Q: What does DFT-HSE06 give for the vacancy next to a substitutional carbon atom in elemental silicon (Si) (charge -1, spin 1/2, about Cs symmetry, nucleus: Si with 4 Si at 2.35 to 2.36 Å, 3.81 Å from the atom with the most spin, mean of 2 alike) (remark: the isotropic part lacks core polarization)?
A: The isotropic ²⁹Si hyperfine parameter A_iso is -31.9 MHz and the anisotropic ²⁹Si hyperfine constant b (A∥ = a + 2b) is -4.72 MHz.